Calculated properties

Calculations on tetragonal MgCo4Zn3 [P4/mmm] with HSE06 yield a magnetic moment of 0.88 Bohr magnetons per atom.
With B3PW91, we obtain for monoclinic CaFeOTe [P21/m] (+2% biaxial strain in the (001) plane) a maximum spin magnetic moment on a single atom of 3.497 Bohr magnetons.
Calculations on tetragonal LiO2F [P42/ncm] with rev-vdW-DF2 (remark: without LO-TO splitting) yield a maximum zone-center phonon frequency (no LO-TO splitting) of 674 cm-1.
Calculations on tetragonal Mn3PtPd2 [P4/mmm] with LDA (remark: not the ground state) yield a mean density of states in a window of roughly ±0.2 eV centred on E_F of 0.609 states/eV per atom, a spin polarization near E_F of -36.56 % and a maximum spin magnetic moment on a single atom of 3.692 Bohr magnetons.